gaseous Co(acac)3, name: tris(acetylacetonato)cobalt; binary-encounter-Bethe (BEB) theory on Hartree-Fock orbitals with an ωB97M-V threshold (remark: not checked against measurements; Hartree-Fock's electronic state may differ from DFT's); total ionization cross section at an incident electron energy of 8 eV: 0.0312 Å²; total ionization cross section at an incident electron energy of 10 eV: 1.25 Å²; total ionization cross section at an incident electron energy of 12 eV: 2.48 Å²; total ionization cross section at an incident electron energy of 15 eV: 5.26 Å²; total ionization cross section at an incident electron energy of 20 eV: 13.5 Å²; total ionization cross section at an incident electron energy of 30 eV: 27.2 Å²
gaseous Ga(C5Me5), name: (pentamethylcyclopentadienyl)gallium; binary-encounter-Bethe (BEB) theory on Hartree-Fock orbitals with an ωB97M-V threshold (remark: not checked against measurements); total ionization cross section at an incident electron energy of 8 eV: 0.157 Å²; total ionization cross section at an incident electron energy of 10 eV: 1.69 Å²; total ionization cross section at an incident electron energy of 12 eV: 3.13 Å²; total ionization cross section at an incident electron energy of 15 eV: 5.37 Å²; total ionization cross section at an incident electron energy of 20 eV: 11.1 Å²; total ionization cross section at an incident electron energy of 30 eV: 19.3 Å²
gaseous MoCl(PMe3)2, name: chlorobis(trimethylphosphine)molybdenum; binary-encounter-Bethe (BEB) theory on Hartree-Fock orbitals with an ωB97M-V threshold (remark: not checked against measurements; Hartree-Fock's electronic state may differ from DFT's); total ionization cross section at an incident electron energy of 8 eV: 0.679 Å²; total ionization cross section at an incident electron energy of 10 eV: 1.62 Å²; total ionization cross section at an incident electron energy of 12 eV: 3.23 Å²; total ionization cross section at an incident electron energy of 15 eV: 6.74 Å²; total ionization cross section at an incident electron energy of 20 eV: 14.1 Å²; total ionization cross section at an incident electron energy of 30 eV: 24.5 Å²
gaseous GaMe2, name: dimethylgallium; binary-encounter-Bethe (BEB) theory on Hartree-Fock orbitals with an ωB97M-V threshold (remark: not checked against measurements); total ionization cross section at an incident electron energy of 8 eV: 0.191 Å²; total ionization cross section at an incident electron energy of 10 eV: 0.567 Å²; total ionization cross section at an incident electron energy of 12 eV: 1.07 Å²; total ionization cross section at an incident electron energy of 15 eV: 1.89 Å²; total ionization cross section at an incident electron energy of 20 eV: 4.12 Å²; total ionization cross section at an incident electron energy of 30 eV: 6.94 Å²
gaseous Fe(CO)3(NCMe), name: (acetonitrile)tricarbonyliron; binary-encounter-Bethe (BEB) theory on Hartree-Fock orbitals with an ωB97M-V threshold (remark: not checked against measurements; Hartree-Fock's electronic state may differ from DFT's); total ionization cross section at an incident electron energy of 8 eV: 0.181 Å²; total ionization cross section at an incident electron energy of 10 eV: 0.459 Å²; total ionization cross section at an incident electron energy of 12 eV: 0.857 Å²; total ionization cross section at an incident electron energy of 15 eV: 1.55 Å²; total ionization cross section at an incident electron energy of 20 eV: 3.99 Å²; total ionization cross section at an incident electron energy of 30 eV: 9.21 Å²
gaseous MoCp2Br, name: bromobis(cyclopentadienyl)molybdenum; binary-encounter-Bethe (BEB) theory on Hartree-Fock orbitals with an ωB97M-V threshold (remark: not checked against measurements; its ionization threshold is unsure; Hartree-Fock's electronic state may differ from DFT's); total ionization cross section at an incident electron energy of 8 eV: 0.512 Å²; total ionization cross section at an incident electron energy of 10 eV: 1.52 Å²; total ionization cross section at an incident electron energy of 12 eV: 3.77 Å²; total ionization cross section at an incident electron energy of 15 eV: 7.36 Å²; total ionization cross section at an incident electron energy of 20 eV: 13.7 Å²; total ionization cross section at an incident electron energy of 30 eV: 22.7 Å²
gaseous Ru(MeCp)(NH2), name: amido(methylcyclopentadienyl)ruthenium; binary-encounter-Bethe (BEB) theory on Hartree-Fock orbitals with an ωB97M-V threshold (remark: not checked against measurements; Hartree-Fock's electronic state may differ from DFT's); total ionization cross section at an incident electron energy of 8 eV: 0.231 Å²; total ionization cross section at an incident electron energy of 10 eV: 0.884 Å²; total ionization cross section at an incident electron energy of 12 eV: 2.24 Å²; total ionization cross section at an incident electron energy of 15 eV: 4.44 Å²; total ionization cross section at an incident electron energy of 20 eV: 8.90 Å²; total ionization cross section at an incident electron energy of 30 eV: 15.4 Å²
gaseous Fe(acac)2, name: bis(acetylacetonato)iron; binary-encounter-Bethe (BEB) theory on Hartree-Fock orbitals with an ωB97M-V threshold (remark: not checked against measurements; Hartree-Fock's electronic state may differ from DFT's); total ionization cross section at an incident electron energy of 8 eV: 0.362 Å²; total ionization cross section at an incident electron energy of 10 eV: 1.37 Å²; total ionization cross section at an incident electron energy of 12 eV: 2.38 Å²; total ionization cross section at an incident electron energy of 15 eV: 4.33 Å²; total ionization cross section at an incident electron energy of 20 eV: 9.89 Å²; total ionization cross section at an incident electron energy of 30 eV: 19.2 Å²
gaseous HfF(NH2), name: amidofluorohafnium; binary-encounter-Bethe (BEB) theory on Hartree-Fock orbitals with an ωB97M-V threshold (remark: not checked against measurements; Hartree-Fock's electronic state may differ from DFT's; the spin-orbit correction may lower a closed shell slightly too much); total ionization cross section at an incident electron energy of 8 eV: 0.306 Å²; total ionization cross section at an incident electron energy of 10 eV: 1.15 Å²; total ionization cross section at an incident electron energy of 12 eV: 1.89 Å²; total ionization cross section at an incident electron energy of 15 eV: 2.92 Å²; total ionization cross section at an incident electron energy of 20 eV: 4.45 Å²; total ionization cross section at an incident electron energy of 30 eV: 6.50 Å²
gaseous VMe, name: methylvanadium; binary-encounter-Bethe (BEB) theory on Hartree-Fock orbitals with an ωB97M-V threshold (remark: not checked against measurements; Hartree-Fock's electronic state may differ from DFT's); total ionization cross section at an incident electron energy of 8 eV: 0.342 Å²; total ionization cross section at an incident electron energy of 10 eV: 0.883 Å²; total ionization cross section at an incident electron energy of 12 eV: 1.56 Å²; total ionization cross section at an incident electron energy of 15 eV: 2.66 Å²; total ionization cross section at an incident electron energy of 20 eV: 4.36 Å²; total ionization cross section at an incident electron energy of 30 eV: 6.28 Å²
gaseous TaCl3(OtBu), name: (tert-butoxo)trichlorotantalum; binary-encounter-Bethe (BEB) theory on Hartree-Fock orbitals with an ωB97M-V threshold (remark: not checked against measurements; Hartree-Fock's electronic state may differ from DFT's); total ionization cross section at an incident electron energy of 8 eV: 0.103 Å²; total ionization cross section at an incident electron energy of 10 eV: 0.349 Å²; total ionization cross section at an incident electron energy of 12 eV: 0.562 Å²; total ionization cross section at an incident electron energy of 15 eV: 2.25 Å²; total ionization cross section at an incident electron energy of 20 eV: 7.71 Å²; total ionization cross section at an incident electron energy of 30 eV: 15.6 Å²
gaseous Ir(MeCp), name: (methylcyclopentadienyl)iridium; binary-encounter-Bethe (BEB) theory on Hartree-Fock orbitals with an ωB97M-V threshold (remark: not checked against measurements; Hartree-Fock's electronic state may differ from DFT's); total ionization cross section at an incident electron energy of 8 eV: 0.466 Å²; total ionization cross section at an incident electron energy of 10 eV: 1.28 Å²; total ionization cross section at an incident electron energy of 12 eV: 2.60 Å²; total ionization cross section at an incident electron energy of 15 eV: 4.74 Å²; total ionization cross section at an incident electron energy of 20 eV: 8.79 Å²; total ionization cross section at an incident electron energy of 30 eV: 14.6 Å²
gaseous GaMe(iPr), name: isopropyl(methyl)gallium; binary-encounter-Bethe (BEB) theory on Hartree-Fock orbitals with an ωB97M-V threshold (remark: not checked against measurements); total ionization cross section at an incident electron energy of 8 eV: 0.248 Å²; total ionization cross section at an incident electron energy of 10 eV: 0.692 Å²; total ionization cross section at an incident electron energy of 12 eV: 1.28 Å²; total ionization cross section at an incident electron energy of 15 eV: 2.53 Å²; total ionization cross section at an incident electron energy of 20 eV: 5.80 Å²; total ionization cross section at an incident electron energy of 30 eV: 10.3 Å²
gaseous RuCp(CO), name: carbonyl(cyclopentadienyl)ruthenium; binary-encounter-Bethe (BEB) theory on Hartree-Fock orbitals with an ωB97M-V threshold (remark: not checked against measurements; Hartree-Fock's electronic state may differ from DFT's); total ionization cross section at an incident electron energy of 8 eV: 0.214 Å²; total ionization cross section at an incident electron energy of 10 eV: 0.696 Å²; total ionization cross section at an incident electron energy of 12 eV: 1.80 Å²; total ionization cross section at an incident electron energy of 15 eV: 3.58 Å²; total ionization cross section at an incident electron energy of 20 eV: 7.16 Å²; total ionization cross section at an incident electron energy of 30 eV: 12.8 Å²
gaseous GaMe(O2CH), name: (formato)(methyl)gallium; binary-encounter-Bethe (BEB) theory on Hartree-Fock orbitals with an ωB97M-V threshold (remark: not checked against measurements); total ionization cross section at an incident electron energy of 8 eV: 0.0155 Å²; total ionization cross section at an incident electron energy of 10 eV: 0.282 Å²; total ionization cross section at an incident electron energy of 12 eV: 0.556 Å²; total ionization cross section at an incident electron energy of 15 eV: 1.23 Å²; total ionization cross section at an incident electron energy of 20 eV: 3.14 Å²; total ionization cross section at an incident electron energy of 30 eV: 6.22 Å²
gaseous CuCp(CNMe), name: (cyclopentadienyl)(methyl isocyanide)copper; binary-encounter-Bethe (BEB) theory on Hartree-Fock orbitals with an ωB97M-V threshold (remark: not checked against measurements; Hartree-Fock's electronic state may differ from DFT's); total ionization cross section at an incident electron energy of 8 eV: 0.431 Å²; total ionization cross section at an incident electron energy of 10 eV: 1.41 Å²; total ionization cross section at an incident electron energy of 12 eV: 2.26 Å²; total ionization cross section at an incident electron energy of 15 eV: 3.84 Å²; total ionization cross section at an incident electron energy of 20 eV: 7.15 Å²; total ionization cross section at an incident electron energy of 30 eV: 12.7 Å²
gaseous Y(MeCp), name: (methylcyclopentadienyl)yttrium; binary-encounter-Bethe (BEB) theory on Hartree-Fock orbitals with an ωB97M-V threshold (remark: not checked against measurements; Hartree-Fock's electronic state may differ from DFT's; a ground state's spin is unsure); total ionization cross section at an incident electron energy of 8 eV: 2.70 Å²; total ionization cross section at an incident electron energy of 10 eV: 4.51 Å²; total ionization cross section at an incident electron energy of 12 eV: 6.28 Å²; total ionization cross section at an incident electron energy of 15 eV: 8.29 Å²; total ionization cross section at an incident electron energy of 20 eV: 11.7 Å²; total ionization cross section at an incident electron energy of 30 eV: 16.1 Å²
gaseous MoF(NH2), name: amidofluoromolybdenum; binary-encounter-Bethe (BEB) theory on Hartree-Fock orbitals with an ωB97M-V threshold (remark: not checked against measurements; Hartree-Fock's electronic state may differ from DFT's); total ionization cross section at an incident electron energy of 8 eV: 0.00430 Å²; total ionization cross section at an incident electron energy of 10 eV: 0.244 Å²; total ionization cross section at an incident electron energy of 12 eV: 0.647 Å²; total ionization cross section at an incident electron energy of 15 eV: 1.53 Å²; total ionization cross section at an incident electron energy of 20 eV: 3.19 Å²; total ionization cross section at an incident electron energy of 30 eV: 5.61 Å²
gaseous Sc(MeCp), name: (methylcyclopentadienyl)scandium; binary-encounter-Bethe (BEB) theory on Hartree-Fock orbitals with an ωB97M-V threshold (remark: not checked against measurements; Hartree-Fock's electronic state may differ from DFT's); total ionization cross section at an incident electron energy of 8 eV: 1.71 Å²; total ionization cross section at an incident electron energy of 10 eV: 3.14 Å²; total ionization cross section at an incident electron energy of 12 eV: 4.59 Å²; total ionization cross section at an incident electron energy of 15 eV: 6.41 Å²; total ionization cross section at an incident electron energy of 20 eV: 9.80 Å²; total ionization cross section at an incident electron energy of 30 eV: 14.4 Å²
gaseous Mo(NtBu)2Br, name: bromobis(tert-butylimido)molybdenum; binary-encounter-Bethe (BEB) theory on Hartree-Fock orbitals with an ωB97M-V threshold (remark: not checked against measurements; Hartree-Fock's electronic state may differ from DFT's); total ionization cross section at an incident electron energy of 8 eV: 0.0483 Å²; total ionization cross section at an incident electron energy of 10 eV: 0.492 Å²; total ionization cross section at an incident electron energy of 12 eV: 1.46 Å²; total ionization cross section at an incident electron energy of 15 eV: 4.32 Å²; total ionization cross section at an incident electron energy of 20 eV: 11.3 Å²; total ionization cross section at an incident electron energy of 30 eV: 21.7 Å²
gaseous Al(OEt)2, name: diethoxoaluminium; binary-encounter-Bethe (BEB) theory on Hartree-Fock orbitals with an ωB97M-V threshold (remark: not checked against measurements); total ionization cross section at an incident electron energy of 8 eV: 0.0298 Å²; total ionization cross section at an incident electron energy of 10 eV: 0.376 Å²; total ionization cross section at an incident electron energy of 12 eV: 0.712 Å²; total ionization cross section at an incident electron energy of 15 eV: 2.03 Å²; total ionization cross section at an incident electron energy of 20 eV: 5.34 Å²; total ionization cross section at an incident electron energy of 30 eV: 10.6 Å²
gaseous In(C5Me5)Me2, name: dimethyl(pentamethylcyclopentadienyl)indium; binary-encounter-Bethe (BEB) theory on Hartree-Fock orbitals with an ωB97M-V threshold (remark: not checked against measurements); total ionization cross section at an incident electron energy of 8 eV: 0.607 Å²; total ionization cross section at an incident electron energy of 10 eV: 1.85 Å²; total ionization cross section at an incident electron energy of 12 eV: 3.23 Å²; total ionization cross section at an incident electron energy of 15 eV: 5.96 Å²; total ionization cross section at an incident electron energy of 20 eV: 13.4 Å²; total ionization cross section at an incident electron energy of 30 eV: 24.0 Å²
gaseous Zr(OtBu)2, name: bis(tert-butoxo)zirconium; binary-encounter-Bethe (BEB) theory on Hartree-Fock orbitals with an ωB97M-V threshold (remark: not checked against measurements; Hartree-Fock's electronic state may differ from DFT's; spin-contaminated); total ionization cross section at an incident electron energy of 8 eV: 1.04 Å²; total ionization cross section at an incident electron energy of 10 eV: 1.99 Å²; total ionization cross section at an incident electron energy of 12 eV: 2.75 Å²; total ionization cross section at an incident electron energy of 15 eV: 4.80 Å²; total ionization cross section at an incident electron energy of 20 eV: 10.5 Å²; total ionization cross section at an incident electron energy of 30 eV: 19.1 Å²
gaseous TaS, name: tantalum monosulfide; binary-encounter-Bethe (BEB) theory on Hartree-Fock orbitals with an ωB97M-V threshold (remark: not checked against measurements; Hartree-Fock's electronic state may differ from DFT's; a ground state's spin is unsure); total ionization cross section at an incident electron energy of 8 eV: 0.0750 Å²; total ionization cross section at an incident electron energy of 10 eV: 0.620 Å²; total ionization cross section at an incident electron energy of 12 eV: 1.75 Å²; total ionization cross section at an incident electron energy of 15 eV: 3.75 Å²; total ionization cross section at an incident electron energy of 20 eV: 6.10 Å²; total ionization cross section at an incident electron energy of 30 eV: 8.48 Å²
gaseous BH(NH3), name: amminehydridoboron; binary-encounter-Bethe (BEB) theory on Hartree-Fock orbitals with an ωB97M-V threshold (remark: not checked against measurements; a ground state's spin is unsure); total ionization cross section at an incident electron energy of 8 eV: 0.645 Å²; total ionization cross section at an incident electron energy of 10 eV: 1.51 Å²; total ionization cross section at an incident electron energy of 12 eV: 2.20 Å²; total ionization cross section at an incident electron energy of 15 eV: 3.05 Å²; total ionization cross section at an incident electron energy of 20 eV: 4.13 Å²; total ionization cross section at an incident electron energy of 30 eV: 5.73 Å²
gaseous BaMe, name: methylbarium; binary-encounter-Bethe (BEB) theory on Hartree-Fock orbitals with an ωB97M-V threshold (remark: not checked against measurements; too low, as an outer core shell is left out); total ionization cross section at an incident electron energy of 8 eV: 3.90 Å²; total ionization cross section at an incident electron energy of 10 eV: 5.60 Å²; total ionization cross section at an incident electron energy of 12 eV: 6.75 Å²; total ionization cross section at an incident electron energy of 15 eV: 8.23 Å²; total ionization cross section at an incident electron energy of 20 eV: 9.77 Å²; total ionization cross section at an incident electron energy of 30 eV: 10.9 Å²
gaseous RuMe3, name: trimethylruthenium; binary-encounter-Bethe (BEB) theory on Hartree-Fock orbitals with an ωB97M-V threshold (remark: not checked against measurements; Hartree-Fock's electronic state may differ from DFT's); total ionization cross section at an incident electron energy of 8 eV: 0.0583 Å²; total ionization cross section at an incident electron energy of 10 eV: 0.327 Å²; total ionization cross section at an incident electron energy of 12 eV: 0.945 Å²; total ionization cross section at an incident electron energy of 15 eV: 2.52 Å²; total ionization cross section at an incident electron energy of 20 eV: 6.06 Å²; total ionization cross section at an incident electron energy of 30 eV: 10.7 Å²
gaseous PbBr, name: lead monobromide; binary-encounter-Bethe (BEB) theory on Hartree-Fock orbitals with an ωB97M-V threshold (remark: not checked against measurements; too low, as an outer core shell is left out); total ionization cross section at an incident electron energy of 8 eV: 0.150 Å²; total ionization cross section at an incident electron energy of 10 eV: 0.652 Å²; total ionization cross section at an incident electron energy of 12 eV: 1.65 Å²; total ionization cross section at an incident electron energy of 15 eV: 3.44 Å²; total ionization cross section at an incident electron energy of 20 eV: 5.69 Å²; total ionization cross section at an incident electron energy of 30 eV: 8.01 Å²
gaseous In(EtCp)Me, name: (ethylcyclopentadienyl)(methyl)indium; binary-encounter-Bethe (BEB) theory on Hartree-Fock orbitals with an ωB97M-V threshold (remark: not checked against measurements); total ionization cross section at an incident electron energy of 8 eV: 0.333 Å²; total ionization cross section at an incident electron energy of 10 eV: 1.39 Å²; total ionization cross section at an incident electron energy of 12 eV: 2.70 Å²; total ionization cross section at an incident electron energy of 15 eV: 4.88 Å²; total ionization cross section at an incident electron energy of 20 eV: 9.75 Å²; total ionization cross section at an incident electron energy of 30 eV: 16.7 Å²
gaseous WCp2H2, name: bis(cyclopentadienyl)dihydridotungsten; binary-encounter-Bethe (BEB) theory on Hartree-Fock orbitals with an ωB97M-V threshold (remark: not checked against measurements; Hartree-Fock's electronic state may differ from DFT's); total ionization cross section at an incident electron energy of 8 eV: 0.682 Å²; total ionization cross section at an incident electron energy of 10 eV: 1.49 Å²; total ionization cross section at an incident electron energy of 12 eV: 3.53 Å²; total ionization cross section at an incident electron energy of 15 eV: 6.65 Å²; total ionization cross section at an incident electron energy of 20 eV: 12.5 Å²; total ionization cross section at an incident electron energy of 30 eV: 20.9 Å²
gaseous Hf(OiPr), name: isopropoxohafnium; binary-encounter-Bethe (BEB) theory on Hartree-Fock orbitals with an ωB97M-V threshold (remark: not checked against measurements; its ionization threshold is unsure; Hartree-Fock's electronic state may differ from DFT's); total ionization cross section at an incident electron energy of 8 eV: 1.06 Å²; total ionization cross section at an incident electron energy of 10 eV: 2.47 Å²; total ionization cross section at an incident electron energy of 12 eV: 3.58 Å²; total ionization cross section at an incident electron energy of 15 eV: 5.22 Å²; total ionization cross section at an incident electron energy of 20 eV: 8.20 Å²; total ionization cross section at an incident electron energy of 30 eV: 12.1 Å²
gaseous FeCpCl(CO)2, name: dicarbonylchloro(cyclopentadienyl)iron; binary-encounter-Bethe (BEB) theory on Hartree-Fock orbitals with an ωB97M-V threshold (remark: not checked against measurements; Hartree-Fock's electronic state may differ from DFT's); total ionization cross section at an incident electron energy of 8 eV: 0.0222 Å²; total ionization cross section at an incident electron energy of 10 eV: 0.824 Å²; total ionization cross section at an incident electron energy of 12 eV: 1.91 Å²; total ionization cross section at an incident electron energy of 15 eV: 3.81 Å²; total ionization cross section at an incident electron energy of 20 eV: 7.42 Å²; total ionization cross section at an incident electron energy of 30 eV: 13.7 Å²